Calculated properties

Task: estimate the HSE06+D3 result for C8H24In2N2 (space group P21/c).
Answer: crystal density 1.811 g/cm3, mean nearest-neighbour (NN) spacing 1.219 angstrom, cell angle beta (conventional cell) 94.06 deg and mean distance d_avg of the 2 nearest atoms from the In site 1.721 angstrom

Q: What does r²SCAN give for trigonal AgCu3Al6 (space group P3m1)?
A: The density of states within about 0.2 eV of the Fermi energy is 0.225 states/eV per atom.